DFT results

PBEsol predicts that a sheet of W2MoReSe8 (remark: doubtful) has an electronic DOS in a window of about ±0.4 eV centered on the Fermi energy of 0.354 states/eV per atom and a degree of spin polarisation around EF of 23.38 %. AM05 gives TaW5N6 (P3m1) an electronic DOS in a window of about ±0.4 eV centered on the Fermi energy of 0.676 states/eV per atom. PBEsol predicts that CoPd2Ni (Pmm2) has an electronic DOS in a window of about ±0.4 eV centered on the Fermi energy of 1.196 states/eV per atom, a degree of spin polarisation around EF of -63.24 % and a maximum site-projected spin moment of 1.973 Bohr magnetons. r2SCAN predicts that NbMoN2 (Pmm2) has an electronic DOS in a window of about ±0.4 eV centered on the Fermi energy of 0.385 states/eV per atom. revPBE predicts that B incorporated on the S sublattice in Pt3Bi2S2 (I213) (1 in 8) has an electronic DOS in a window of about ±0.4 eV centered on the Fermi energy of 0.282 states/eV per atom. r2SCAN predicts that neutral S on the W site (site 1 of 2) in SnW2MoS8 (P3m1) (36-atom cell) has an electronic DOS in a window of about ±0.4 eV centered on the Fermi energy of 0.113 states/eV per atom. LDA gives NbVSn2O8 (Immm) an electronic DOS in a window of about ±0.4 eV centered on the Fermi energy of 0.291 states/eV per atom, a degree of spin polarisation around EF of 77.06 % and a maximum site-projected spin moment of 1.634 Bohr magnetons. rSCAN gives AlBAsSb (R3m) an electronic DOS in a window of about ±0.4 eV centered on the Fermi energy of 0.138 states/eV per atom. PBEsol gives a neutral Ti vacancy (site 1 of 2) in NbWTi2O8 (Pm) (24-atom cell) an electronic DOS in a window of about ±0.4 eV centered on the Fermi energy of 0.180 states/eV per atom. PBE predicts that Ge2SiC (Cm) has an electronic DOS in a window of about ±0.4 eV centered on the Fermi energy of 0.212 states/eV per atom. r2SCAN gives a neutral vacancy on the N sublattice in ZrNbN2 (P-6m2) (36-atom cell) an electronic DOS in a window of about ±0.4 eV centered on the Fermi energy of 0.390 states/eV per atom. r2SCAN+D4 predicts that Ag incorporated on the Li sublattice in B32 LiAl (1 in 16) has an electronic DOS in a window of about ±0.4 eV centered on the Fermi energy of 0.149 states/eV per atom. LDA predicts that S incorporated on the N sublattice (site 2 of 3) in Hf3CN2 (P2/m) (1 in 8) has an electronic DOS in a window of about ±0.4 eV centered on the Fermi energy of 0.267 states/eV per atom. PBEsol gives Cu substituting for Fe in NaFe4Sb12 (Im-3) (1 in 8) an electronic DOS in a window of about ±0.4 eV centered on the Fermi energy of 0.652 states/eV per atom, a degree of spin polarisation around EF of -34.33 %, a total magnetization of the cell of 2.913 Bohr magnetons and a maximum site-projected spin moment of 0.778 Bohr magnetons. PBEsol predicts that LaRu3Si2 (P6/mmm) (remark: doubtful) has an electronic DOS in a window of about ±0.4 eV centered on the Fermi energy of 0.852 states/eV per atom. PBE gives TaMoN2 (P3) an electronic DOS in a window of about ±0.4 eV centered on the Fermi energy of 0.510 states/eV per atom. PBE predicts that neutral C on the Al site in Hf5Al2C3 (R-3m) (30-atom cell) has an electronic DOS in a window of about ±0.4 eV centered on the Fermi energy of 0.320 states/eV per atom. PBE predicts that Sr2ZrRuO6 (I4/m) has an electronic DOS in a window of about ±0.4 eV centered on the Fermi energy of 0.282 states/eV per atom, a degree of spin polarisation around EF of -68.40 % and a maximum site-projected spin moment of 1.387 Bohr magnetons. AM05 predicts that a neutral Co self-interstitial in Co2Al5 (P63/mmc) (28-atom cell) has an electronic DOS in a window of about ±0.4 eV centered on the Fermi energy of 0.385 states/eV per atom. PBE predicts that NiAl3 (Cmmm) has an electronic DOS in a window of about ±0.4 eV centered on the Fermi energy of 0.437 states/eV per atom. LDA predicts that Ir incorporated on the Ru sublattice in RuCuGa4 (Pmmm) (1 in 4) has an electronic DOS in a window of about ±0.4 eV centered on the Fermi energy of 0.359 states/eV per atom. r2SCAN+D3(BJ) gives Bi incorporated on the Te sublattice (2-fold site) in Sb2STe2 (C2/m) (12.5% Bi) an electronic DOS in a window of about ±0.4 eV centered on the Fermi energy of 0.141 states/eV per atom. r2SCAN predicts that Ga incorporated on the Ge sublattice in ThGeSe (I4/mmm) (1 in 10) (remark: doubtful) has an electronic DOS in a window of about ±0.4 eV centered on the Fermi energy of 0.247 states/eV per atom. LDA gives a 2D sheet of Nb3S3TeSe2 (remark: doubtful: the average over energy may be far from the value at the Fermi level itself, and can even change the other way) an electronic DOS in a window of about ±0.4 eV centered on the Fermi energy of 0.716 states/eV per atom. PBEsol gives Ta incorporated on the Ti sublattice (site 2 of 2) in WTi3C4 (R-3m) (1 in 12) an electronic DOS in a window of about ±0.4 eV centered on the Fermi energy of 0.305 states/eV per atom. revTPSS gives a neutral vacancy on the C sublattice (next to 4 Hf and 2 Zr) in Hf3ZrC3N (Pmmm) (32-atom cell) an electronic DOS in a window of about ±0.4 eV centered on the Fermi energy of 0.192 states/eV per atom. PBE+D3(BJ) gives a neutral Se-on-S antisite in Pt2SSe3 (P3m1) (24-atom cell) an electronic DOS in a window of about ±0.4 eV centered on the Fermi energy of 0.238 states/eV per atom. PBE predicts that C incorporated on the N sublattice (next to 2 Hf, 2 Ti and 2 Zr) in ordered Hf0.25Zr0.5Ti0.25N (Cmmm) (12.5% C) has an electronic DOS in a window of about ±0.4 eV centered on the Fermi energy of 0.358 states/eV per atom. PBEsol predicts that a neutral vacancy on the N sublattice (next to 6 Zr) in ordered Hf0.5Zr0.5N (P-3m1) (36-atom cell) has an electronic DOS in a window of about ±0.4 eV centered on the Fermi energy of 0.323 states/eV per atom. PBE+D3(BJ) predicts that a neutral Mo vacancy in TaMoS3Se (P3m1) (24-atom cell) (remark: doubtful) has an electronic DOS in a window of about ±0.4 eV centered on the Fermi energy of 0.705 states/eV per atom. PBEsol gives HfRhGe (P-62m) an electronic DOS in a window of about ±0.4 eV centered on the Fermi energy of 0.583 states/eV per atom. PBE predicts that ordered TiPt3Si3.5Ge0.5 (P1) (far pair) has an electronic DOS in a window of about ±0.4 eV centered on the Fermi energy of 0.507 states/eV per atom and a pair interaction energy E_int (negative values indicate attraction) of -0.029 eV.